DFT results

Crystal & System & Method & Remark & Log10 of the net rate per site in s⁻¹, ignoring competing reactions (250 °C) & Log10 of the net rate per site in s⁻¹, ignoring competing reactions (400 °C) & Log10 of the net rate per site in s⁻¹, ignoring competing reactions (550 °C) \\
\hline
bare Mo(110) & reaction MoCl5 → MoCl4* + Cl* at a full inhibitor layer of aniline (bound by aniline → C6H6N* + ½ H2; 2.6 per nm²), less one molecule per cell,, 1.54 nm² cell, gas at 10 Pa & transition-state theory on optB88-vdW//r2SCAN+rVV10 & not checked against measurements; an upper limit; with estimated vibrations & 4.1 & 4.1 & 4.0 \\